DFT results

| compound | symmetry | theory | calculated E_g (direct) [eV] |
|---|---|---|---|
| LiTaOF4 | C2 | r2SCAN+rVV10 | 5.15 |